{"compound": "gas-phase reaction SiMe3(NMe2) + NH3 → SiMe2(NH2)(NMe2) + CH4", "method": "transition-state theory on ωB97M(2)//PBE0-D3(BJ)", "remark": "not checked against measurements; the barrier from the reactants' complex may be much higher", "log10 of the rate per molecule in s⁻¹ at a co-reactant partial pressure of 100 Pa and 200 °C": -22.1, "log10 of the rate per molecule in s⁻¹ at a co-reactant partial pressure of 100 Pa and 300 °C": -17.9, "log10 of the rate per molecule in s⁻¹ at a co-reactant partial pressure of 100 Pa and 400 °C": -14.9}
{"compound": "H3O⁺-assisted cleavage of the In–O bond by HF in water for the In(OH)F(H2O)-OIn(OH)2(H2O) cluster model of In2O3", "system": "explicit solvation by 3 extra waters, 1 molar etchant in preassociated form, bond from metal to entering group formed first", "method": "ωB97M-V/C-PCM//B3LYP-D4", "remark": "this method missed its lab check; includes the metal's uptake of water; the metal may hold too few waters; forms with a further bridge, which can be much lower, were left out", "Gibbs free energy of the reactant complex relative to the separated reactants at 25 °C [kJ/mol]": -108.8, "first transition-state free energy referenced to the reactants at infinite separation (indium–fluorine bond formation, 25 °C) [kJ/mol]": -104.9, "free energy at 25 °C of the intermediate with the bond unbroken and a new non-aqua ligand on the metal centre, relative to the isolated reactants [kJ/mol]": -152.4, "ΔG_TS2 relative to the free reactants (In-O breaking, T = 25 °C) [kJ/mol]": -109.1, "ΔG of the product complex vs. separated reactants (25 °C) [kJ/mol]": -113.7}
{"compound": "Ga dangling bond back-bonded to three N atoms near the Al2SiO5/GaN(0001) interface", "system": "0.9 Å into the GaN from interface 1, the Ga face, (0001), of GaN against Al2SiO5, total charge 0, reaction: Ga• + HF → Ga-F + H", "method": "r2SCAN+rVV10", "remark": "one path at one site in one model; the start is hardly a minimum; not checked against measurements", "E_a,fwd [eV]": 0.02, "energy difference between final and initial states, E_f − E_i [eV]": -0.65}
{"compound": "elementary step CH2C(CH)O* + * → CHC(CH)O* + H* on Ru(10-15)", "method": "harmonic transition-state theory on r2SCAN+rVV10//rev-vdW-DF2", "remark": "the same calculation in rev-vdW-DF2 missed its lab check on barriers", "log10 of the forward rate coefficient in s⁻¹ at 200 °C": 5.7, "log10 of the forward rate coefficient in s⁻¹ at 300 °C": 7.0, "log10 of the forward rate coefficient in s⁻¹ at 400 °C": 7.9, "log₁₀(k_−1/s⁻¹), reverse step, per site with θ = 1 for each reacting adsorbate, T = 300 °C": 6.3}
{"compound": "bixbyite indium(III) oxide", "system": "complex of In-site Ge and O-site N (Ge_In–N_O), charge +3, spin 1/2, on the In site with 6 O at a mean 2.19 Å, about C1 symmetry, nucleus: In with 5 O at 2.09 to 2.17 Å, 3.03 Å from the atom with the most spin", "method": "DFT-HSE06", "remark": "the isotropic part lacks core polarization", "indium-115 isotropic HFC constant [MHz]": -18.0, "axial component of the ¹¹⁵In hyperfine tensor, (A∥ − a_iso)/2 [MHz]": 1.81}
{"compound": "adlayer of Cp on Al-terminated γ-TiAl(110)", "system": "supercell area of 1.83 nm²", "method": "r2SCAN+rVV10//rev-vdW-DF2", "remark": "not checked against measurements; the surface itself rearranges; at best metastable in rev-vdW-DF2; a forced packing, past saturation; the slab's lower magnetic state isn't used", "ΔE_f per adsorbate at 5.5 nm^-2 vs. CH4(g) and H2(g), mean [eV]": 7.01}
{"compound": "gaseous B(allyl)Me2", "system": "name: (allyl)dimethylborane", "method": "CCSD(T)//ωB97X-D3(BJ)", "remark": "not checked against measurements", "ionisation energy (vertical) [eV]": 9.42, "adiabatic ionization potential [eV]": 8.78}
{"compound": "cubic boron arsenide", "space_group": "F-43m", "system": "As-site F (F_As), neutral, F relaxed off-center, defect concentration 1 × 10²⁰ cm⁻³", "method": "HSE06 (partly with r2SCAN force constants) + T-matrix and Boltzmann transport", "remark": "the same calculation in r2SCAN missed its lab check; from a small supercell, whose images affect the defect strongly", "average defect scattering rate of 1.5 THz phonons from the force-constant difference alone [ns⁻¹]": 3.2, "average defect scattering rate of 2 THz phonons from the force-constant difference alone [ns⁻¹]": 300, "average defect scattering rate of 3 THz phonons from the force-constant difference alone [ns⁻¹]": 39, "average defect scattering rate of 4 THz phonons from the force-constant difference alone [ns⁻¹]": 100, "average defect scattering rate of 6 THz phonons from the force-constant difference alone [ns⁻¹]": 83, "average defect scattering rate of 8 THz phonons from the force-constant difference alone [ns⁻¹]": 88}
{"compound": "Mo(C2H4)F5 adsorbed on Mo(110)", "method": "rev-vdW-DF2", "remark": "some starts fell apart, so it may be short-lived", "C–C bond distance in the adsorbate [Å]": 1.50, "maximum Mo-F bond length within the adsorbate [Å]": 2.10}
{"compound": "a-InGaZnO (In:Ga:Zn = 2:2:1)", "system": "O atom (bonded to 2 In, 1 Ga and 1 Zn at 1.83 to 2.42 Å), pristine, quenched model 5", "method": "LAK on r2SCAN geometries", "remark": "such values missed their lab check; a learned potential made the glass", "¹⁷O quadrupolar coupling constant C_Q [MHz]": 2.67}
{"compound": "a-InGaZnO (In:Ga:Zn = 1:1:4)", "system": "Ga atom (bonded to 5 O at 1.84 to 2.01 Å), pristine, quenched model 2", "method": "HSE06 on r2SCAN geometries", "remark": "such values missed their lab check; a learned potential made the glass", "NQCC C_Q for Ga-71 [MHz]": 18.9}
{"compound": "amorphous Si52N56H16 (a model of Si-rich SiN:H at 13 at.% H concentration)", "system": "reaction Si-H + HF → Si-F + H2 of one molecule with one Si-H bond, at one 1.47 Å bond picked for a low transition state, with the attacked Si bonded to 1 H and 3 N, and the leaving H to 1 Si, at the transition state", "method": "r2SCAN+rVV10", "remark": "the glass is a bond-switching model; the highest of 2 saddles; the H passes by way of another atom", "partial-Hessian imaginary frequency (remaining host atoms fixed) [cm⁻¹]": 24, "Si···H separation of the attacked centre and the leaving atom [Å]": 1.47, "r(Si_attacked–F_molecule) [Å]": 2.39, "distance of the transferred hydrogen atom from the molecule's fluorine atom [Å]": 1.04, "leaving-H to transferred-H distance [Å]": 1.93}
{"compound": "the reaction SiI3CH3* → CH3* + SiI3* on Si-terminated C54-TiSi2(111)", "method": "RPBE//rev-vdW-DF2", "remark": "not checked against measurements", "ΔE_r (each adsorbed species calculated separately) [eV]": -0.23}
{"compound": "monoclinic ZrO2", "space_group": "P21/c", "system": "Cl on O's site, charge 0, spin 1/2, on the O site with 3 Zr at a mean 2.09 Å, about C1 symmetry, nucleus: Zr with 7 O at 2.03 to 2.32 Å, 4.02 Å from the atom with the most spin", "method": "PBEsol on HSE06 geometries", "atomic spin population (Voronoi partitioning) [electrons]": 0.034}
{"compound": "the reaction CNH* → NH* + C* on Si-terminated tetragonal MoSi2(112)", "method": "rev-vdW-DF2", "remark": "not checked against measurements; the surface itself rearranges", "ΔE_r (each adsorbed species calculated separately) [eV]": -0.25}
{"compound": "polar orthorhombic (Pca21) ZrO2 with Mo on 12.5% of the cation sites and compensating vacancies on 6.25% of the cation sites", "system": "stress-free, one quasi-random Zr26Mo4O64 cell, single domain, axis 1 the long one and 3 along the polarization as counted from fluorite", "method": "r2SCAN+rVV10", "remark": "not checked against measurements", "piezoelectric stress constant e31 [C/m2]": -2.37, "piezoelectric stress constant e32 [C/m2]": -2.47, "piezoelectric stress constant e15 [C/m2]": -0.35, "piezoelectric stress constant e24 [C/m2]": 0.70}
{"compound": "conversion of (acac)Al(CH3CH(CH2)CH3)2* to (acac)Al(CH3CH(CH2)CH3)* plus CH3CH(CH2)CH3* on RhAl(110) terminated by both Al and Rh atoms", "system": "acac: acetylacetonate", "method": "optB88-vdW//rev-vdW-DF2", "remark": "this method puts whole depositions too far uphill", "ΔE_r (each adsorbed species calculated separately) [eV]": -0.42}
{"compound": "SiO2 layer on Si(001)", "system": "Si dangling bond (backed by three Si, a model of the Pb1 centre) with added H near the interface, located in Si, interface 2 at a distance of 0.7 Å", "method": "DFT-HSE06", "remark": "one site in one model", "M_tot (spin) for charge state 0 [μ_B]": 0.00}
{"compound": "Ni/Si-terminated NiSi(111) with adsorbed Si3H8", "method": "optB88-vdW//rev-vdW-DF2", "remark": "the same calculation in rev-vdW-DF2 missed its lab check; some starts fell apart, so it may be short-lived", "adsorption energy (negative values indicate binding) [eV]": -0.67, "formation energy referenced to gas-phase SiH4 and H2 [eV]": -0.47}
{"compound": "INT2 for Si–Ge bond cleavage in SiH(SiH3)2-GeH3 (SiGe cluster model) by aqueous OH⁻", "system": "3 further explicit waters, etchant at 1 mol/L, associative path; at this point: with the bond broken and a new group on the center", "method": "B3LYP-D4/C-PCM", "distance between the central Si and the leaving Ge [Å]": 3.097, "d(Si–O) of the new bond [Å]": 1.720, "angle θ between the newly formed bond and the bond to the leaving group (LG) [deg]": 174}
{"compound": "aqueous conversion of [In(C4H4O6)(OH)(H2O)2] (distorted octahedral, singlet, ligand bound by 1 alcohol OH and 2 carboxyl O, protonated at alcohol O and coordinated alcohol O) to [In(C4H4O6)(OH)(H2O)4] (octahedral, singlet, ligand bound by 1 carboxyl O, protonated at alcohol O ×2)", "system": "balanced by liquid water; ligand, in any protonation state: L-tartrate", "method": "PBE0-D3(BJ)/SMD//B3LYP-D4 with no outer waters", "remark": "not checked against measurements", "standard Gibbs energy difference (products − reactants) at 25 °C [kJ/mol]": 2.2}
{"compound": "the gas-phase reaction Co(CO)2(NO)(N2) → Co(CO)2(NO) + N2", "method": "PBE0-D3(BJ)", "length of the Co-N bond to the dissociating ligand before dissociation [Å]": 1.913, "summed Wiberg-Mayer bond order to the departing ligand": 0.34, "relaxed force constant of the dissociating bond [N/m]": 117, "sum of Bader atomic charges over the leaving ligand in the reactant [e]": -0.11, "bond snapping energy (electronic, unrelaxed fragments) [kJ/mol]": 74}
{"compound": "gaseous RuOCl2⁺", "system": "doublet, cation of: dichlorooxoruthenium", "method": "B2GP-PLYP-D3(BJ)//ωB97X-D3(BJ)", "remark": "spin-contaminated", "E_el(quartet) − E_el(doublet) [eV]": 0.08}
{"compound": "amorphous InGaZnO4", "system": "Ga atom (bonded to 5 O; 3.80 Å from the defect) at an O vacancy holding one H (charge +1; as H on metal; the missing O was bonded to 2 In and 1 Ga; nearest metals Ga at 1.8 Å, In at 2.2 Å, In at 3.0 Å, Ga at 3.7 Å and Ga at 3.7 Å)", "method": "DFT-r2SCAN", "remark": "such values missed their lab check; a learned potential made the glass", "NQCC C_Q for Ga-71 [MHz]": 14.0, "EFG asymmetry parameter η": 0.47}
{"compound": "the gas-phase dissociative ionization e⁻ + Mg(vinyl)2 → Mg(vinyl) + C2H3⁺ + 2 e⁻", "method": "B2GP-PLYP-D3(BJ)//ωB97X-D3(BJ)", "remark": "not checked against measurements", "thermochemical onset at 0 K [eV]": 11.61}
{"compound": "the gas-phase dissociative ionization e⁻ + Te(vinyl)Cl → Te(vinyl) + Cl⁺ + 2 e⁻", "method": "r2SCAN-D4//ωB97X-D3(BJ)", "remark": "not checked against measurements", "thermochemical onset at 0 K [eV]": 15.63}
{"compound": "reaction CH3N(CH)CH2(a) → CH3N(C)CH2(a) + H(a) on δ-Ni2Si(100), Ni termination, b < a < c axis convention", "method": "r2SCAN+rVV10//rev-vdW-DF2", "remark": "not checked against measurements", "ΔE_r (each adsorbed species calculated separately) [eV]": 0.64}
{"compound": "MoO2F2(OH)2³⁻ ion in water solution", "system": "spin-1/2, in a distorted octahedral environment", "method": "ωB97M-V/SMD//B3LYP-D4 with no outer waters", "lowest Wiberg index of any molybdenum–fluorine bond": 0.29, "largest Wiberg index of any bond between molybdenum and fluorine": 0.37, "Wiberg bond order, Mo–oxo (minimum)": 1.38, "largest Wiberg index of the Mo–oxido bonds": 1.48, "smallest Mo–O(hydroxide) Wiberg bond index (WBI)": 0.40, "maximum Mo–OH Wiberg bond index": 0.53}
{"compound": "HfO2(-111) (monoclinic, hydroxylated, 2.3 terminal OH nm⁻² + 2.3 bridging OH nm⁻²)", "system": "C atom (bonded to 3 H and C) of intact adsorbed EtI, surface coverage 0.76 nm⁻²", "method": "r2SCAN+rVV10", "r(C-H) [Å]": 1.09, "d(C–C) [Å]": 1.50, "height above the topmost non-hydrogen atom of the adsorbate-free surface [Å]": 1.9}
{"compound": "gaseous NsBu2", "system": "name: di-sec-butylaminyl radical", "method": "ωB97M-V//ωB97X-D3(BJ)", "ΔE for cation relaxation from the neutral equilibrium structure to a rearranged structure [eV]": -4.12, "change in anion energy upon geometry optimization from the neutral structure [eV]": -0.17}
{"compound": "pair of neutral Ge and Ba atoms in vacuum", "system": "lowest-energy state found, zero impact parameter, as a function of c.m. collision energy", "method": "scalar-relativistic CCSD(T)", "remark": "not checked against measurements", "r_min(E = 1 eV) [Å]": 2.192, "r_min(E = 3 eV) [Å]": 2.023, "r_min(E = 10 eV) [Å]": 1.768, "r_min(E = 30 eV) [Å]": 1.497, "r_min(E = 100 eV) [Å]": 1.183, "r_min(E = 300 eV) [Å]": 0.914}
{"compound": "wurtzite GaN with Ca on 4.17% of the cation sites and Nb on 2.08% of the cation sites", "system": "stress-free, one quasi-random Ga45Ca2NbN48 cell", "method": "DFT-HSE06", "remark": "not checked against measurements", "open-circuit longitudinal sound velocity along the c axis [km s⁻¹]": 7.82}